At the HISS level, a-Al2O3/a-SiO2 interface with a nearby oxygen vacancy (6.1 Å into the amorphous SiO2 from interface 1, total charge 0, reaction: among the atoms of Si-Si + H2O, a step that breaks O-H and forms Si-H) (remark: one path at one site in one model; a more direct path may be much lower; may include a change elsewhere in the stack; the top is that of the reactants' approach, before the bond breaks; the bond breaks after this top; not checked against measurements) shows a reverse barrier of 3.74 eV. According to RPBE//r2SCAN+rVV10, the etch step (*Si)GeF3 + HF(g) + H2O(g) → *SiH + GeF4(g) + H2O(g) (HF breaking the last Ge-Si back bond, with H2O as the proton's relay; once the site has reacted with 2 HF) on H-covered Si0.5Ge0.5(100) surface (2×1, 1 H on each dimer atom) (at the germanium atom originally bound to fluorine at 1.73, 1.75 and 1.75 Å and to silicon at 2.39 Å, with the 2.39 Å bond being cleaved, 1.22 nm² slab model) (remark: r2SCAN+rVV10 missed its lab check on barriers; a lower path may exist; may include the relief of strain in an etched pit; one random arrangement of the alloy) has a reverse barrier from the adsorbed products of 2.49 eV. According to HSE06-D3(BJ)//r2SCAN+rVV10, the etch step F(g) → F (on its neighbour Si), with the surface's Si-Si parted (the first reaction of F• near the C-Si back bond of (*Si)2CF2; once the site has reacted with 1 F2; C in place of the reacting Si atom) on Si(100)-(2×1), with one F on each dimer atom (1.18 nm² cell) (remark: this method missed its lab check on barriers; a barrierless path may exist; a lower path may exist; another bond may react more easily; its electronic state is in doubt; semilocal DFT tends to lower or remove radicals' barriers; the etchant has already bound at the start; the path was followed in a higher electronic state; the saddle covers only part of the step; the saddle may be that of another motion) has a reverse barrier of 0.82 eV. At the rev-vdW-DF2//r2SCAN+rVV10 level, the etch step (*Ge)Ge(OH)3 + H2O(g) + NH3(g) → *GeH + Ge(OH)4(g) + NH3(g) (H2O breaking the last Ge-Ge back bond, with NH3 as the proton's relay; once the site has reacted with 2 H2O) on Ge(111) with a monolayer of H (one on each outermost Ge atom) (1.25 nm² surface cell) (remark: r2SCAN+rVV10 missed its lab check on barriers; may include the relief of strain in an etched pit) shows a reverse barrier from the adsorbed products of 0.46 eV. According to HSE06, a near-interface Ge dangling-bond defect backed by one Ge and two Si at SiO2 on relaxed Si0.75Ge0.25(001) (0.9 Å into the Si0.75Ge0.25 from interface 1, total charge 0, reaction: Ge• + HF → Ge-F + H) (remark: one path at one site in one model; the released atom ends up bonded, not free; the products have a lower arrangement; not checked against measurements) has a reverse barrier of 0.84 eV and a reaction energy of 0.55 eV. At the RPBE//r2SCAN+rVV10 level, the reaction HfCl4 → HfCl3* + Cl* (dissociative adsorption) on bare α-quartz SiO2(0001), closed by siloxane bridges (1.44 nm² surface cell) (remark: r2SCAN+rVV10 missed its lab check on barriers; a lower path may exist; another bond may react more easily; may be largely strain; the saddle may be that of another motion) shows a reverse barrier of 0.60 eV. At the r2SCAN level, a Si dangling bond (backed by two Si and one O) near the interface of Al2O3 on Si(001) (0.6 Å into the Si from interface 2, the lower (001) face of Si against Al2O3, total charge 0, reaction: Si• + NH3 → Si-NH2 + H) (remark: one path at one site in one model; the bonds that change differ from those named; the released atom ends up bonded, not free; not checked against measurements) shows a reverse barrier of 1.02 eV.